Calculated properties

α-Al2O3 (R-3c), Sn on Al's site, charge -1
functional: r2SCAN meta-GGA
radial distance R of the 3 nearest O atoms from Sn: 2.15 Å
Sn–O bond-stretching force constant (3 nearest O neighbours): 7.1 eV/Å²
Sn–O distance (4th to 6th nearest O atoms): 2.39 Å
radial spring constant between tin and the 4th to 6th closest oxygen atoms: 1.3 eV/Å²